K₂HF (R-3m, rhombohedral)
functional: r2SCAN
shear elastic modulus: 14 GPa
elastic modulus: 36 GPa

orthorhombic LaTaO₄
functional: r2SCAN
K_0: 140 GPa

Sr7Mg5Si8O28 (Cm)
functional: MS2
D_calc: 3.60 g cm⁻³

sodium yttrium rhodium oxide (NaY₂Rh₂O₇) (Cmc2₁, orthorhombic), (011) slab
functional: r²SCAN+rVV10
remark: may be polar
specific surface energy: 1.54 J m⁻²

NdGaN2 (I-42d)
functional: HSE06
remark: 4f levels left out
calculated smallest direct gap: 3.13 eV
calculated band gap including spin-orbit coupling: 2.89 eV

yttrium gold oxide (Y₃AuO₆) (P-1, triclinic)
functional: r2SCAN
D_calc: 6.86 g cm⁻³
energy relative to competing phases: -27 meV/atom
cohesive energy per atom: 6.29 eV atom⁻¹

CoF2 (P42/mnm)
functional: r²SCAN+U
calculated smallest direct gap: 3.86 eV

SbSe₂ (C2/m, monoclinic)
functional: r²SCAN+D4
shear elastic modulus: 13 GPa
elastic modulus: 33 GPa

magnesium rhenium nitride (Mg₅Re₂N₈) (Pm, monoclinic)
functional: HSE06
calculated band gap: 3.57 eV

LaAgPoO (P4/nmm)
functional: r2SCAN
K_0: 63 GPa

NiPd2GeSi2 (Pnma), no spin
functional: r2SCAN
E_form: -0.42 eV atom⁻¹

Co3PtN (Cmcm)
functional: r2SCAN
lowest formation energy of an A_B + B_A antisite defect pair: 1.41 eV

sodium vanadium oxide (NaVO₃) (Pbcn, orthorhombic)
functional: r2SCAN
net magnetic moment μ: 0.00 μB/atom

rubidium potassium tin oxide (RbKSn₂O₃) (R-3m, rhombohedral), (0001) slab
functional: r2SCAN
remark: may be polar
specific surface energy: 0.46 J m⁻²

Mg-Ni compound MgNi (Cmcm, orthorhombic), (010) slab, sites: 2
functional: RPA, on RPBE's structures
RPA adsorption energy of H: -0.46 eV
adsorption energy of CO in the random phase approximation: -1.18 eV
E_ads(H) − E_ads(CO) (RPA): 0.72 eV

Sn₉As₆OS₂ (P31m, trigonal), (2-1-12) slab
functional: r2SCAN
specific surface energy: 0.22 J m⁻²